DFT results

Within PBEsol ΔSCF on HSE06 geometries, an O atom (bonded to 3 Ga at 1.86 to 1.87 Å; 2.9 Å from the defect's centre; 3.3 Å into the amorphous InGa3Zn2O8 from the interface) at an O vacancy with added F (charge +1; 1.1 Å into the amorphous InGa3Zn2O8 from the interface) in a stack of a-HfO2/a-InGa3Zn2O8 stack (remark: atoms' shifts narrowly missed their lab check; one small model of the interface; includes a wider rearrangement of the stack) is found to have a core-level O 1s binding-energy shift (relative to the mean line inside the amorphous InGa3Zn2O8 without the defect) of 0.75 eV, an initial-state part of the O 1s shift (relative to the mean line inside the amorphous InGa3Zn2O8 without the defect) of 0.47 eV and a final-state (screening) part of the O 1s shift (relative to the mean line inside the amorphous InGa3Zn2O8 without the defect) of 0.28 eV.
Within rev-vdW-DF2, the reaction Ir(MeCp)(cod)* + O* → Ir(MeCp)* + cyclo[CH(O)CH2CH2CHCHCH2CH2CH]* on Ir(111) precovered with 5.0 O per nm² (1.61 nm² cell, cod: 1,5-cyclooctadiene) (remark: this method missed its lab check on clean surfaces' barriers; DFT didn't follow the whole path) is found to have an activation barrier from the separately adsorbed reactants of 2.32 eV.
An In atom (with a share of the trapped electrons; neighbours O at 2.07, 2.16, 2.26, 2.37 and 2.39 Å; nearest metal In at 2.94 Å; 6.71 Å from the defect) at an O vacancy holding one H (charge -1; as H on metal; the missing O was bonded to 3 In and 1 Zn; nearest metals In at 1.8 Å, In at 2.3 Å, Zn at 2.7 Å, In at 3.7 Å and In at 3.8 Å) in amorphous In-Zn-O with In:Zn = 2:1 was studied in r2SCAN meta-GGA (remark: such values missed their lab check, which had only other elements; a learned potential made the glass; it may ionize in a larger cell; metals trap two of the electrons, and in HSE06 such forms are almost never as stable as charge +1), where its quadrupole coupling C_Q of ¹¹⁵In equals 233 MHz and its field-gradient asymmetry η equals 0.59.
Within RPBE, diffusion of N along the Mo(110)–Ti(0001) coincidence boundary (coincidence lattice with 15:14 surface cells, θ = 0.4°, ε(Ti) = 1.4%, -0.6%) (remark: the same calculation in r2SCAN missed its lab check; an idealized interface; may depend on the cell's width; some host atoms leave their sites in the lowest form; the defect probably lies lower away from the interface; a lower structure of the clean boundary exists) is found to have an energy of the interstitial N above the most stable state of N there of 0.00 eV.
the reaction N2O* → NO* + N* on Mo(110) precovered with 2.3 (Cp) per nm² (1.75 nm² cell) was studied in r2SCAN+rVV10//rev-vdW-DF2 (remark: the same calculation in rev-vdW-DF2 missed its lab check on clean surfaces' barriers; an adsorbed state may be short-lived; it may split as it lands), where its activation barrier from the adsorbed reactant equals 0.48 eV.
iron on the nitrogen site in freestanding monolayer h-BN was studied in HSE06 hybrid DFT (remark: depends on the cell's size; a hybrid suits the metal reservoir poorly; a lower bound, as the guest's own compounds aren't counted; not checked against measurements), where its formation energy when neutral (B-rich, with Fe from bcc Fe) equals 6.14 eV and its formation energy when neutral (N-rich, with Fe from bcc Fe) equals 8.81 eV.
Antisite Al on the As sublattice (AlAs) in zinc-blende aluminium arsenide (space group F-43m) (M_tot = 2 μ_B at q = 0, M_tot = 1 μ_B at q = -1) was studied in DD-r2SCAN (remark: such values missed their lab check), where its vertical emission energy if radiative (electron capture at charge 0) equals 0.77 eV, its vertical photoionization energy (electron release from charge -1) equals 1.38 eV, its vertical emission energy if radiative (hole capture at charge -1) equals 0.97 eV and its vertical photoionization energy (hole release from charge 0) equals 1.58 eV.
Within PBEsol ΔSCF on r2SCAN+rVV10 geometries, an N atom (in C4H13N2Si; bonded to 2 C and Si, and to Al of the surface) of the adsorbed product of the step O-H* + SiH(NMe2)3 → O-SiH(NMe2)2* + HNMe2 on chlorinated α-Al2O3(0001) surface holding 5.1 bridging OH and 5.1 terminal Cl per nm² (surface concentration Γ = 0.73 nm⁻²) (remark: not checked against measurements; the product may have lower forms) is found to have a core-level N 1s binding-energy shift (relative to N bonded to 2 C and Si in gaseous SiH(NMe2)3) of 2.79 eV.